| formula | symmetry | system | theory | remark | result |
|---|---|---|---|---|---|
| VCu2 | P6/mmm | (10-10) surface, 7.2 Å film | DFT (PBEsol) | - | calculated energy gap 0.0 eV |
| monoclinic CaHOAt | C2/m | - | PET-MAD-S 1.6 (machine-learned potential) | - | incompressibility 24 GPa |
| monoclinic VWBC | Pm | - | r2SCAN meta-GGA | doubtful: the cell and its end members may not have kept one structure | formation energy referenced to the Amm2 phases of VWB₂ and VWC₂ 281.0 meV per atom |
| scheelite-type yttrium vanadate | I4₁/a | substitutional Hf on the vanadium site (Hf_V), 1 in 4 | mTASK | - | net spin magnetisation per cell 1 Bohr magnetons; largest on-site spin moment 0.217 Bohr magnetons |
| tetragonal Zr₂Pd₉Ge | P4/mmm | substitutional Sc on the Zr site (ScZr), 1 in 4 | r2SCAN meta-GGA | doubtful: the average over energy may be far from the value at the Fermi level itself, and can even change the other way | density of states within about 0.4 eV of the Fermi energy 0.220 states/eV per atom |
| NbVMn2 | P4/mmm | - | r2SCAN meta-GGA | without LO-TO splitting | ω_max(Γ) 358 cm-1 |
| tetragonal Zr₃Co₂Ag | P4/mmm | - | TM | doubtful: the cells may be in different spin or electronic states, so their differences needn't come from the stated change | density of states within about 0.4 eV of the Fermi energy 1.174 states/eV per atom |
| tetragonal LaIrAl₃(100) surface | I4mm | 10.7 Å film | BLYP | doubtful: it includes the strain energy of another functional's geometry | E_surf 0.9 J/m² |
| monoclinic NbCr₂Se₆ | C2/m | isolated sheet, 2 layers | r2SCAN+rVV10 | - | cleavage energy Ecl 0.4 J/m² |
| HfTiNi2Cu2Ga2 | P-4m2 | - | HSE06 hybrid DFT | - | density of states within about 0.4 eV of the Fermi energy 0.300 states/eV per atom |
| monoclinic chromium(V) fluoride | C2/c | neutral Cu in an interstitial position (Cuᵢ), 36-atom cell, Cr-rich | rVV10 | - | formation enthalpy -2.9 eV |
| rhombohedral Fe₆IrGa | R3̄m | substitutional Cd on the Ga site (CdGa), 1 in 4 | MS1 | - | density of states within about 0.4 eV of the Fermi energy 0.633 states/eV per atom; near-EF spin polarization -16.35 %; net spin magnetisation per cell 62.88 Bohr magnetons; largest on-site spin moment 2.627 Bohr magnetons |
| 6H-zinc monosulfide | P6₃mc | substitutional Ni on the Zn site (NiZn) (site 2 of 3), 1 in 18 | r2SCAN meta-GGA | - | lattice parameter a 3.806 Å; c-axis length 18.62 Å; relative change in volume per atom -0.537 % |
| orthorhombic Ti₁₀Ge₃Si₃ | Amm2 | neutral vacancy on the Si sublattice (VSi) (site 2 of 2), 32-atom cell | r2SCAN meta-GGA | - | average outward relaxation of the first-neighbor shell around the defect -0.001 Å; largest atomic shift in the host crystal 0.098 Å |
| cubic Co₄Al₃Ga₅ | P4̄3m | - | BEEF-vdW | - | density of states within about 0.4 eV of the Fermi energy 0.642 states/eV per atom; formation energy referenced to the Fm3̄m phases of CoAl₂ and CoGa₂ -1.709 meV per atom |
| tetragonal SrMg₂SnSi(100) surface | I4mm | 6.9 Å film | r2SCAN+D3(BJ)-ATM+SOC | - | workfunction 3.7 eV |
| triclinic Na₃LiWO₅ | P1̄ | neutral antisite W on the Na sublattice (WNa) (site 2 of 3), 40-atom cell | DD-PBE0 | doubtful | calculated largest energy gap near the Fermi level 3.180 eV |
| TiTa2VSi8 | C2 | neutral Ta vacancy, 36-atom cell | r2SCAN meta-GGA | - | density of states within about 0.4 eV of the Fermi energy 0.376 states/eV per atom |
| Sc6Ru4Ir | Imm2 | - | BEEF-vdW | - | ΔEf -0.6 eV atom⁻¹ |
| orthorhombic ScPtGaAl | Cmc2₁ | - | r2SCAN meta-GGA | - | density of states within about 0.2 eV of the Fermi energy 0.356 states/eV per atom |
| TiBr2 | C2/m | sheet, 1 layer | DFT-LDA | - | ionization potential (IP) 4.5 eV |
| trigonal Sc₆Sn₂O | P3̄m1 | neutral antisite Sn on the Sc sublattice (SnSc), 27-atom cell | DFT (PBEsol) | - | density of states within about 0.4 eV of the Fermi energy 1.008 states/eV per atom |
| trigonal V₂W₃CN₄ | P3m1 | - | r2SCAN meta-GGA | - | lattice parameter a 2.837 Å; c-axis length 13.82 Å |
| Pt2SSe | P-4m2 | O substituting for S, 1 in 8 | r2SCAN meta-GGA | - | lattice parameter a 3.557 Å; c-axis length 6.231 Å; ⟨d⟩ from the doped site to its 4 NNs 2.221 Å; relative change in volume per atom -2.031 % |